Calculated properties

| Compound | Functional | Remark | Result |
|---|---|---|---|
| Ta monomer at an A step (square microfacet) on Hf(0001) | transition-state theory on RPBE with PBEsol's prefactor | the same calculation in r2SCAN+rVV10 missed its lab check on barriers; functionals disagree on its spin; the slab's magnetism may be an artefact | interlayer mass-transport rate per path, hopping mechanism, downward, at 25 °C 2e-19 s⁻¹; interlayer mass-transport rate per path, hopping mechanism, downward, at 100 °C 3.1e-13 s⁻¹; interlayer mass-transport rate per path, hopping mechanism, downward, at 250 °C 3.5e-06 s⁻¹; interlayer mass-transport rate per path, hopping mechanism, downward, at 400 °C 0.028 s⁻¹ |
| Sb monomer at an A step (square microfacet) on Os(0001) | transition-state theory on RPBE with r2SCAN+rVV10's prefactor | the same calculation in r2SCAN+rVV10 missed its lab check on barriers; only a scale, as the barrier is under 3 kT | interlayer mass-transport rate per path, hopping mechanism, downward, at 250 °C 8.8e+10 s⁻¹; interlayer mass-transport rate per path, hopping mechanism, downward, at 400 °C 1.7e+11 s⁻¹ |
| a single Ti adatom at a close-packed step of Ir(100) | transition-state theory on r2SCAN+rVV10 | this method missed its lab check on barriers | interlayer mass-transport rate per path, hopping mechanism, downward, at 25 °C 5.4e-15 s⁻¹; interlayer mass-transport rate per path, hopping mechanism, downward, at 100 °C 1.3e-09 s⁻¹; interlayer mass-transport rate per path, hopping mechanism, downward, at 250 °C 0.0018 s⁻¹; interlayer mass-transport rate per path, hopping mechanism, downward, at 400 °C 4.6 s⁻¹ |
| single Sn adatom at a close-packed step on vicinal Ta(110) | transition-state theory on PBEsol | the same calculation in r2SCAN+rVV10 missed its lab check on barriers | interlayer mass-transport rate per path, hopping mechanism, downward, at 25 °C 0.0013 s⁻¹; interlayer mass-transport rate per path, hopping mechanism, downward, at 100 °C 1.5 s⁻¹; interlayer mass-transport rate per path, hopping mechanism, downward, at 250 °C 4400 s⁻¹; interlayer mass-transport rate per path, hopping mechanism, downward, at 400 °C 370000 s⁻¹ |
| lone Fe adatom on stepped Au(111) at the B step (triangular microfacet) | transition-state theory on PBEsol with r2SCAN+rVV10's prefactor | the same calculation in r2SCAN+rVV10 missed its lab check on barriers | interlayer mass-transport rate per path, hopping mechanism, downward, at 25 °C 530 s⁻¹; interlayer mass-transport rate per path, hopping mechanism, downward, at 100 °C 49000 s⁻¹; interlayer mass-transport rate per path, hopping mechanism, downward, at 250 °C 8.5e+06 s⁻¹; interlayer mass-transport rate per path, hopping mechanism, downward, at 400 °C 1.5e+08 s⁻¹ |
| a single Bi adatom at a B step (with a triangular microfacet) of Zn(0001) | transition-state theory on r2SCAN+rVV10 | this method missed its lab check on barriers; the adatom is metastable, as it's lower once it enters or rearranges the surface | interlayer mass-transport rate per path, hopping mechanism, downward, at 25 °C 1.7 s⁻¹; interlayer mass-transport rate per path, hopping mechanism, downward, at 100 °C 440 s⁻¹; interlayer mass-transport rate per path, hopping mechanism, downward, at 250 °C 250000 s⁻¹; interlayer mass-transport rate per path, hopping mechanism, downward, at 400 °C 8.4e+06 s⁻¹ |